* α-cristobalite SiO₂(101) slab bearing 4.9 single silanols (≡Si-OH) per square nanometer of surface, band of the O-H stretch of weakly hydrogen-bonded OH bonded to Si (2 modes per cell) at the reacting site before the step O-H* + HfCl4 → O-HfCl3* + HCl, 1.6 nm² surface cell: r²SCAN+rVV10 (remark: such values missed their lab check in r2SCAN+rVV10) harmonic wavenumber (intensity-weighted mean) 3696 cm-1, harmonic wavenumber with D in place of H 2692 cm-1
* clean Si(001)-2×1, band of the umbrella of SiH3 bonded to Sn (one mode per cell) at the reacting site after the step SiH4(g) → SiH3* + H* (at the two atoms of one dimer (bare Si and bare Sn)), 2.4 nm² cell: rev-vdW-DF2 (remark: the product may have lower forms) harmonic wavenumber 807 cm-1